{"formula": "AlSnSbTe4", "sg": "R3m", "xc": "r²SCAN", "remark": "doubtful: it includes the strain energy of another functional's geometry", "E_f [eV/atom]": -0.25}